Computed values

Calculations on an O atom (bonded to 1 In and 2 Ga at 1.81 to 2.38 Å) in amorphous-phase InGaZnO4 (undefected host, quenched structure no. 2) with r²SCAN (remark: such values missed their lab check; a learned potential made the glass) yield an electric quadrupole coupling constant C_Q of the O-17 nucleus of 5.19 MHz and an electric field gradient asymmetry parameter of 0.64.